Calculated properties

Task: estimate the B3LYP-D4/C-PCM with 12 explicit outer waters result for [ZrF2(OH)2(H2O)2] in aqueous solution (geometry: octahedral, multiplicity: 1).
Answer: average first-shell Zr–F distance 2.016 Å, mean zirconium–oxygen distance for coordinated OH⁻ 2.016 Å, average zirconium–water bond length 2.288 Å, number of hydrogen bonds accepted from the solute by outer-shell water molecules 6 and number of H-bonds accepted by the solute from the outer waters 3